Computed values

Compound & Case & Method & Remark & Result \\
\hline
Ru(0001) with one hcp-bound O atom per four top-layer Ru atoms (2×2 periodicity) & surface Ru atom (bonded to O and 9 Ru, and to C of the adsorbate; 1.1 Å below the adsorbate-free surface's top heavy atom; one of 2 alike) beside intact adsorbed CF, surface concentration Γ = 0.99 nm⁻² & PBEsol ΔSCF on r2SCAN+rVV10 geometries & its lab check passed, but had no case like this; at best metastable, as a reacted form is lower & Ru 3d5/2 binding energy (referenced to the Fermi level, calibrated to one measured line) 280.09 eV; binding energy offset of the ruthenium 3d5/2 photoemission peak from the substrate's own peak 0.10 eV \\
Mo(110)/monoclinic HfO₂(010)/Mo(110) with an excess of 5.6 O atoms nm⁻² & O atom (bonded to 1 Ti at 1.92 Å, 1 Mo at 2.01 Å and 1 Hf at 2.05 Å; bonded to the added Ti; 1.9 Å into the monoclinic HfO2(010) from the electrode's outer plane) at Ti on Hf's site (3.2 Å into the monoclinic HfO2(010) from the electrode's outer plane) in a stack & LAK ΔSCF on r2SCAN geometries & atoms' shifts narrowly missed their lab check; one small model of the interface; the shift's zero is unsure by a few tenths of an eV & ΔBE(O 1s) vs. the defect-free m-HfO₂(010) mean at 3–5.5 Å from the metal -1.08 eV \\
homogeneous gas-phase protolytic reaction between Si(OCH₃)₃(OH) and H₂O producing Si(OCH₃)₂(OH)₂ and CH₃OH & - & ωB97X-D3(BJ) & - & reacting Si-O bond length in reactant 1 1.63 angstrom; Mayer bond order (MBO) of the reactive Si–O bond in the first reactant 1.21; atomic charge of Si in the first reactant from Hirshfeld population analysis 0.55 e; bond distance d(H–O) (reactant 2, reacting bond) 0.96 angstrom; Mayer bond order in reactant 2 of the H–O bond involved in the reaction 1.00 \\
the reaction Hf(cyclo[CCHCHCHCH])(CH3)2(Cp)* → Hf(CH3)2(Cp)* + cyclo[CCHCHCHCH]* on Hf/N-terminated HfN(100) & - & RPBE//rev-vdW-DF2 & this method puts whole depositions too far uphill & Δ_rE for separately adsorbed species 0.12 eV \\
SiO2 on the polar faces of GaN & Ga dangling bond (backed by three N) with Si in place of the Ga (charge 0; 0.6 Å into the GaN from the interface at the Ga face (0001) of GaN; nearest its centre are Si at 0.0 Å, N at 1.9 Å and N at 1.9 Å) in a stack & PBEsol on HSE06 geometries & atoms' shifts narrowly missed their lab check; one small model of the interface & defect-induced N 1s core-level binding energy shift (initial-state approximation, mean of 3 atoms at 1.9 Å from the defect centre) 0.23 eV; change in Ga 2p binding energy on introducing the defect (initial-state model, 2-atom average for the lower-valued of 2 kinds of site 3.1 Å from the defect centre) 0.13 eV; mean initial-state Ga 2p core-level shift (CLS) in binding energy due to the defect for 2 atoms at 3.1 Å from its centre (higher in value of 2 inequivalent sets there) 0.17 eV; defect-induced initial-state O 1s core-level shift for one atom 3.2 Å from the defect center 0.15 eV; defect-induced initial-state Ga 2p core-level shift for one atom 3.2 Å from the defect center 0.14 eV; defect-induced ΔE_B(Ga 2p) (initial state, one atom 3.3 Å from the defect center, 3rd highest of 3 distinct values there) 0.02 eV \\
polar orthorhombic (Pca21) HfO₂ with Al on 12.5% of the cation sites and W on 6.25% of the cation sites & fully relaxed, one Hf₂₆Al₄W₂O₆₄ SQS, uniform switching through the tetragonal P4_2/nmc structure & HSE06 on r2SCAN+rVV10 geometries & not checked against measurements; the path passes a structure below both polar states; probably an upper bound; the tetragonal structure is distorted & polarization switching barrier 6.0 meV per formula unit \\
amorphous In-Ga-Zn oxide (In:Ga:Zn = 3:1:2) & Zn atom (bonded to 4 O; 3.48 Å from the defect) at an O vacancy with one H 3.6 Å away (charge -1; as H on metal; the missing O was bonded to 3 In and 1 Ga; the metals nearest to the vacant site are Zn at 1.5 Å, Ga at 1.6 Å, In at 2.5 Å, Zn at 2.8 Å and Zn at 3.5 Å) & HSE06 on r2SCAN geometries & such values missed their lab check; a learned potential made the glass; it may ionize in a larger cell; metals trap two of the electrons, and in HSE06 such forms are almost never as stable as charge +1 & ⁶⁷Zn C_Q 17.2 MHz \\
Cs atom dissolved interstitially in amorphous Si₂N₂O & +1 charge state, average over supercells & HSE06 on r2SCAN geometries & not checked against measurements; a learned potential made the glass; the guest binds to a flaw of the glass in some cells; the glass settles at the lowest site, which raises the barrier; a lower path may be missing & energy barrier to migrate 10 Å from the most stable site 7.29 eV \\